According to DFT (r2SCAN), MnAl31O47F in #1 has a volume of 8.4 Å³/atom.
At the DFT (r2SCAN) level, Zn8Sc3Ti10Ta3O40 (20-1) in #6 shows a surface energy of 0.90 J/m2.
According to DFT (r2SCAN), Hf4TlGaPbN2 (0001) in #156 (remark: on the Tl side of (0001), next to Tl) has a barrier to splitting gaseous H2 in r2SCAN of 1.12 eV, an energy of H2's fragments side by side in r2SCAN of 0.55 eV and a transition-state energy for splitting H2 in r2SCAN of 1.12 eV.
At the DFT (r2SCAN) level, Ni8In4MoTe8 (0001) in #194 (remark: on (0001), next to Mo) shows a barrier to splitting gaseous CH4 in r2SCAN of 0.42 eV, a barrier to splitting adsorbed CH4 in r2SCAN of 0.86 eV, a transition-state energy for splitting CH4 in r2SCAN of 0.42 eV and an energy of CH4's fragments side by side in r2SCAN of -0.01 eV.
According to DFT (r2SCAN), LaCeSn6 in #225 has a magnetic moment of 0.14 μB/atom.
At the DFT (r2SCAN) level, NaSi6N4 in #9 shows a magnetic moment of 0.00 μB/atom.
According to r2SCAN+rVV10, SnIrTe in P21/c has a formation energy of -0.41 eV/atom.
According to DFT (r2SCAN), Ac2GaAlO6 in P21/m (remark: with most of the surface rearranged) has an elongation of the equilibrium shape of 1.03, a flatness of the equilibrium shape of 1.05, a share of the equilibrium shape on its main form of face of 27 %, a mean surface energy of the equilibrium shape of 0.77 J/m², a formation energy of a 5 nm particle of -3.045 eV per atom and a sphericity of the equilibrium shape of 0.91.
According to r2SCANh, LiAlGeO4 in P4122 has a calculated band gap of 6.20 eV.
At the DFT (r2SCAN) level, W2Si (100) in #136 shows a surface energy of 2.28 J/m2.
According to r2SCAN+rVV10, thallium tetrachlorozincate (Tl2ZnCl4) in #62 has a magnetic moment of 0.00 μB/atom.
At the DFT (r2SCAN) level, Sc4Cu7Be (10-12) in #164 shows a work function of 3.24 eV.
According to DFT (r2SCAN), MoCrAl3Si in P4mm has a volume of 14.6 Å³/atom.
According to r2SCAN+rVV10, AcNbO4 in #82 has a bulk modulus of 110 GPa.
At the r2SCAN+U level, double perovskite Ba2NiMoO6 shows a shear modulus of 77 GPa and a Young's modulus of 195 GPa.
According to DFT (r2SCAN), Hf2In2N in P63/mmc has a formation energy of -0.90 eV/atom.